First-principles data

Task: estimate the HISS result for RbSmC2O6 [C2/c].
Answer: net spin moment 0.50 μ_B/atom

Task: estimate the DFT-PBEsol result for Fe3Co4Ge2(0001) surface [P-3m1] (7.4 Å thick).
Answer: WF 4.19 eV